First-principles data

We ran r2SCAN ΔSCF on an O atom (bonded to 3 Hf at 2.01 to 2.36 Å; 2.8 Å from the defect's centre; 4.3 Å into the amorphous HfO2 from the electrode's outer plane) at C on O's site (2.1 Å into the amorphous HfO2 from the electrode's outer plane) in a stack of pair of (001) TiN electrodes separated by amorphous HfO<sub>2</sub> and amorphous SiO<sub>2</sub> (stack enriched in O by 1.7 atoms/nm²) (remark: atoms' shifts narrowly missed their lab check; one small model of the interface; includes a wider rearrangement of the stack) and found that its core-level O 1s binding-energy shift (relative to the same atom without the defect) is -0.36 eV. We ran PBEsol ΔSCF on r2SCAN+rVV10 geometries on an O atom (in C2H4O; bonded to C, and to Si of the surface) of reacted MeCHO (turned into C2H6NO (with NH2 from the slab, on Si)) on amorphous Si2N2O with 1.7 NH2, 3.4 OH and 3.4 NH per nm² (surface coverage 0.85 nm⁻²) (remark: not checked against measurements; one small patch, and a learned potential made the glass; the surface is metastable, as it has a lower form; other products may be lower) and found that its core-level O 1s binding-energy shift (relative to O bonded to C in gaseous MeCHO) is -1.33 eV.